## LaBC5 (Pm)
r²SCAN results
net moment: 0.00 μB per atom

## Cs2TiF6 (P-3m1)
GGA-PBE results
net moment: 0.00 μB per atom

## Zr2TiN (Cmcm)
r²SCAN results
net moment: 0.00 μB per atom

## LaPt3 (P63/mmc)
r²SCAN results
net moment: 0.00 μB per atom

## AlWO4 (C2/m)
r2SCAN+rVV10 results
net moment: 0.00 μB per atom

## BeMn3O4 (I-42m)
r2SCAN+U results
net moment: 0.00 μB per atom

## La2TeF4 (R-3m)
r2SCAN+U results
net moment: 0.00 μB per atom

## Nb2VN5 (Cmcm)
r²SCAN results
net moment: 0.00 μB per atom